Formula & Space group & Case & Functional & Remark & Result \\
\hline
rhombohedral ZrSeH2 & R3m & - & PBEsol & - & mean atomic volume 11.9 Å3/atom \\
Co7Ni2AgCu2 & Cm & neutral Co vacancy (site 2 of 7), 36-atom cell & PBEsol & - & density of states within about 0.4 eV of the Fermi energy 1.192 states/eV per atom; electron spin polarization in an energy window around EF -70.21 %; M_tot per cell 36.83 μ_B; maximum spin magnetic moment on a single atom 1.737 μ_B \\
Cs2Al2P2S & C2/m & (010) surface, 9.9 Å film & r²SCAN+SOC & - & ionization potential (IP) 3.77 eV \\
tetragonal MgAu6Ge & P4/mmm & Sn replacing Ge (Sn_Ge), substitution level 1/4 & r²SCAN & - & avg. dopant–NN distance (12 neighbors) 2.987 Å; volumetric strain based on volume per atom 0.865 % \\
AuAg4 & - & (001) thin film, ~10 Å thick ({100} of the parent cubic lattice), outermost Ag replaced by Li & mBEEF & - & E_vac − EF 2.93 eV \\
monoclinic Y3Sc2Al2N7 & C2/m & O replacing N (O_N) (next to 3 Al and 3 Y), substitution level 1/21 & MS-B86bl & doubtful: it includes the strain energy of another functional's geometry & ΔE_sub -2.93 eV \\
trigonal BaGa2Ge2 & P-3m1 & Cu replacing Ge (Cu_Ge), 8.33% Cu substitution & BEEF-vdW & - & density of states within about 0.4 eV of the Fermi energy 0.299 states/eV per atom \\
rhombohedral La3Rh2 & R-3 & - & r²SCAN & - & cell parameter a 8.975 Å; c 17.06 Å \\
orthorhombic Ca6Pd5Ag & Cmmm & (010)-oriented surface, 22.3 Å thick film & r²SCAN & - & E_vac − EF 2.87 eV \\
tetragonal WNi3Zn2 & P4/mmm & (101)-oriented surface, 12.9 Å thick film & r²SCAN & - & density of states within about 0.2 eV of the Fermi energy 0.557 states/eV per atom \\
Pd6Ge2Sb & P31m & Al substituting for Sb, 1 in 6 & BEEF-vdW & - & density of states within about 0.4 eV of the Fermi energy 0.211 states/eV per atom \\
tetragonal Ni8In2P & P4/mmm & - & BEEF-vdW & - & density of states within about 0.4 eV of the Fermi energy 0.806 states/eV per atom \\
monoclinic AgZnGaTe3 & Cm & - & HSE12 & - & theoretical Eg 1.18 eV \\
tetragonal KAg2VO4 & I-42m & (100)-oriented surface, 14.5 Å thick film & LDA & - & ionization potential (IP) 5.68 eV \\
trigonal ZrTi2SnS8 & P3m1 & neutral Sn-on-S antisite defect (Sn_S) (site 1 of 8), 36 atoms/cell & r²SCAN+D3(BJ) & - & average outward displacement of the defect's nearest neighbors 0.353 Å; displacement d_max of the most displaced host atom 0.360 Å \\
cubic lutetium(III) fluoride & Pm-3m & Hf replacing Lu (Hf_Lu), substitution level 1/8 & r²SCAN & doubtful: differences from other cells or methods may come from unequal k-meshes, smearings or other settings & maximum spin magnetic moment on a single atom 0.334 μ_B \\
tetragonal Ca3Pd2Ag & P4/mmm & (110)-oriented surface, 7.5 Å thick film & r²SCAN+SOC & doubtful & density of states within about 0.2 eV of the Fermi energy 0.338 states/eV per atom \\
GeBiTe3 & P-1 & Si substituting for Ge, 1 in 6 & r²SCAN & - & cell parameter a 4.280 Å; b 6.189 Å; c 12.21 Å; avg. dopant–NN distance (6 neighbors) 2.928 Å; volumetric strain based on volume per atom -0.326 % \\
TaMo2S6 & - & neutral S monovacancy (V_S) (next to 2 Mo and 1 Ta) in a sheet, 27-atom simulation cell, with respect to the elemental phases & HSE06 & doubtful: it includes the strain energy of another functional's geometry & ΔEf 2.83 eV \\
monoclinic Ga6Te5Se & Cm & two-dimensional crystal, 1 ML & r²SCAN+D4 & - & ΔEf -0.40 eV atom⁻¹ \\
ZrVAg2Ga4 & P4mm & - & PBEsol+DMFT & - & highest long-lived on-site d-electron moment in the paramagnetic (PM) phase 1.871 μ_B; largest unscreened (instantaneous) d-shell local moment 2.603 μ_B; quasiparticle mass enhancement 2.355 \\
rhombohedral ZrSn2Se6 & R-3 & - & r²SCAN+D3(BJ) & - & ΔEf -0.75 eV atom⁻¹ \\
cubic RbMgBO3 & P2_13 & neutral Li in an interstitial position (Li_i), 24 atoms/cell & PBEsol & - & M_tot per cell 0.926 μ_B; maximum spin magnetic moment on a single atom 0.058 μ_B \\
tetragonal ZrPt6Cu & P4/mmm & neutral Cu-on-Pt antisite defect (Cu_Pt) (next to 4 Cu and 8 Pt), 32-atom simulation cell, with respect to the elemental phases & PBEsol & - & ΔEf 0.15 eV \\